Calculations on the etch step (*O)SiF3 + HF(g) + HF(g) → *OH + HF(g) + SiF4(g) (HF breaking the last Si-O back bond, with a second HF as the proton's relay; once the site has reacted with 2 HF) on α-quartz SiO$_{2}$(10$\bar{1}$0) with a vicinal silanol density of 7.6 nm⁻² (lateral cell size: 1.31 nm²) with HSE06-D3(BJ)//r2SCAN+rVV10 with a CCSD(T) cluster correction (remark: not checked against measurements) yield a simultaneous adsorption energy of both reactant molecules (below zero when bound) of -1.05 eV, a ΔE (separated reactants → separated products) of -0.21 eV, a final-state energy relative to the separated reactants (products still adsorbed) of -0.70 eV and an energy required to desorb both gaseous products of 0.49 eV.